tetragonal SrInAlTe₄ in P4/nbm, no. 125 by HSE06+SOC → intrinsic a-axis conductivity per unit relaxation time (σa/τ) at T = 600 K 1.9e-05 ×10¹⁸ per Ω m s, intrinsic electrical conductivity in the c direction divided by the relaxation time at 600 K 4.3e-05 ×10¹⁸ per Ω m s
trigonal W₃MoSe₆S₂ in P3m1, no. 156 by r²SCAN+SOC (remark: The undoped crystal's own electrons and holes change the coefficient by 10 μV/K or more up to 10¹⁸ per cm³ at 600 K and up to 10¹⁹ at 900 K, and the second set's often at heavier doping and lower temperature too. Those values, of which some even have their sign reversed, hang on the gap, and on giving electrons and holes the same relaxation time. r2SCAN usually makes a gap too narrow. HSE06 gives these bands a gap of 0.78 eV) → intrinsic electrical conductivity in the c direction divided by the relaxation time at 300 K 1.3e-06 ×10¹⁸ per Ω m s, intrinsic electrical conductivity in the c direction divided by the relaxation time at 600 K 0.00067 ×10¹⁸ per Ω m s, intrinsic electrical conductivity in the c direction divided by the relaxation time at 900 K 0.0096 ×10¹⁸ per Ω m s
orthorhombic iridium disulphide in Pnma, no. 62 by HSE06+SOC → intrinsic electrical conductivity in the c direction divided by the relaxation time at 600 K 0.00014 ×10¹⁸ per Ω m s, intrinsic electrical conductivity in the c direction divided by the relaxation time at 900 K 0.0088 ×10¹⁸ per Ω m s
hexagonal SmIr₃B₂ in P6/mmm, no. 191 by DFT-HSE06 → intrinsic a-axis conductivity per unit relaxation time (σa/τ) at T = 300 K 270 ×10¹⁸ per Ω m s, intrinsic a-axis conductivity per unit relaxation time (σa/τ) at T = 600 K 270 ×10¹⁸ per Ω m s, intrinsic a-axis conductivity per unit relaxation time (σa/τ) at T = 900 K 260 ×10¹⁸ per Ω m s, intrinsic electrical conductivity in the c direction divided by the relaxation time at 300 K 530 ×10¹⁸ per Ω m s, intrinsic electrical conductivity in the c direction divided by the relaxation time at 600 K 540 ×10¹⁸ per Ω m s, intrinsic electrical conductivity in the c direction divided by the relaxation time at 900 K 550 ×10¹⁸ per Ω m s
monoclinic GeSeS in P2₁/c, no. 14 by r²SCAN+SOC → ratio of electrical conductivity to relaxation time along the highest-conductivity axis at 900 K without doping 7e-05 ×10¹⁸ per Ω m s, undoped conductivity-to-relaxation-time ratio in the second most conductive principal direction at 900 K 4.7e-05 ×10¹⁸ per Ω m s, undoped electrical conductivity normalised by relaxation time τ (third principal axis, 900 K) 4.2e-05 ×10¹⁸ per Ω m s
grumiplucite (Bi2HgS4) in C2/m by HSE06+SOC → relaxation-time-normalized electrical conductivity of the undoped crystal at 600 K 7.7e-06 ×10¹⁸ per Ω m s
orthorhombic Ag₂HgSnSe₂S₂ in Fmm2, no. 42 by HSE06+SOC → intrinsic a-axis conductivity per unit relaxation time (σa/τ) at T = 300 K 1.4e-05 ×10¹⁸ per Ω m s, intrinsic a-axis conductivity per unit relaxation time (σa/τ) at T = 600 K 0.013 ×10¹⁸ per Ω m s, intrinsic a-axis conductivity per unit relaxation time (σa/τ) at T = 900 K 0.17 ×10¹⁸ per Ω m s, relaxation-time-normalized electrical conductivity of the undoped crystal parallel to the b axis at 300 K 1e-05 ×10¹⁸ per Ω m s, relaxation-time-normalized electrical conductivity of the undoped crystal parallel to the b axis at 600 K 0.010 ×10¹⁸ per Ω m s, relaxation-time-normalized electrical conductivity of the undoped crystal parallel to the b axis at 900 K 0.14 ×10¹⁸ per Ω m s
orthorhombic Sb2Se3 in Pnma by HSE06+SOC → relaxation-time-normalized electrical conductivity of the undoped crystal at 600 K 4.2e-05 ×10¹⁸ per Ω m s
hexagonal Cu₃Ta₇O₁₉ in P6₃/m, no. 176 by r²SCAN+SOC (remark: The undoped crystal's own electrons and holes change the coefficient by 10 μV/K or more up to 10¹⁸ per cm³ at 900 K, and the second set's often at heavier doping and lower temperature too. Those values hang on the gap, and on giving electrons and holes the same relaxation time. r2SCAN usually makes a gap too narrow. In the DFT code and without spin-orbit coupling, HSE06 gives these bands a gap of 2.45 eV) → relaxation-time-normalized electrical conductivity of the undoped crystal at 600 K 2.6e-05 ×10¹⁸ per Ω m s
BaLaAuS3 in Cmcm by r²SCAN+SOC → intrinsic a-axis conductivity per unit relaxation time (σa/τ) at T = 900 K 3.2e-05 ×10¹⁸ per Ω m s, relaxation-time-normalized electrical conductivity of the undoped crystal parallel to the b axis at 900 K 1.3e-05 ×10¹⁸ per Ω m s, intrinsic electrical conductivity in the c direction divided by the relaxation time at 900 K 1.3e-05 ×10¹⁸ per Ω m s
monoclinic C₇H₂Ag₂O₆ in C2/c, no. 15 by r²SCAN+SOC → undoped electrical conductivity normalised by relaxation time τ (third principal axis, 900 K) 3.3e-05 ×10¹⁸ per Ω m s
orthorhombic Sr₄Bi₂S in Cmce, no. 64 by r²SCAN+SOC (remark: The undoped crystal's own electrons and holes change the coefficient by 10 μV/K or more up to 10¹⁸ per cm³ at 900 K, and the second set's often at heavier doping and lower temperature too. Those values hang on the gap, and on giving electrons and holes the same relaxation time. r2SCAN usually makes a gap too narrow. HSE06 gives these bands a gap of 0.62 eV) → relaxation-time-normalized electrical conductivity of the undoped crystal at 300 K 2.6e-06 ×10¹⁸ per Ω m s
Ca4SiN4 in P21/c by r²SCAN+SOC (remark: The holes are so heavy that they may hop rather than move in bands, which the calculation assumes) → relaxation-time-normalized electrical conductivity of the undoped crystal at 900 K 0.00010 ×10¹⁸ per Ω m s
α-iron tetraphosphide by r²SCAN+SOC (remark: The undoped crystal's own electrons and holes change the coefficient by 10 μV/K or more up to 10¹⁸ per cm³ at 900 K, and the second set's often at heavier doping and lower temperature too. Those values hang on the gap, and on giving electrons and holes the same relaxation time. r2SCAN usually makes a gap too narrow) → relaxation-time-normalized electrical conductivity of the undoped crystal at 600 K 6.6e-05 ×10¹⁸ per Ω m s, relaxation-time-normalized electrical conductivity of the undoped crystal at 900 K 0.0061 ×10¹⁸ per Ω m s
cubic TiRuIrIn in F4̄3m, no. 216 by HSE06+SOC → relaxation-time-normalized electrical conductivity of the undoped crystal at 300 K 0.052 ×10¹⁸ per Ω m s, relaxation-time-normalized electrical conductivity of the undoped crystal at 600 K 1.5 ×10¹⁸ per Ω m s, relaxation-time-normalized electrical conductivity of the undoped crystal at 900 K 5.6 ×10¹⁸ per Ω m s
antiperovskite copper palladium nitride by HSE06+SOC → relaxation-time-normalized electrical conductivity of the undoped crystal at 300 K 18 ×10¹⁸ per Ω m s, relaxation-time-normalized electrical conductivity of the undoped crystal at 600 K 27 ×10¹⁸ per Ω m s, relaxation-time-normalized electrical conductivity of the undoped crystal at 900 K 36 ×10¹⁸ per Ω m s